Within r²SCAN+rVV10, polar orthorhombic HfO₂ doped with 3.12% Sr (cation-site basis) with both compensating (1.56%) and uncompensated (3.12%) vacancies on the O sites (stress-free, one quasi-random Hf31SrO61 cell) is found to have an average Bader charge of Sr of 1.58 e, an average Bader charge of Hf of 2.64 e and an average Bader charge of O of -1.37 e.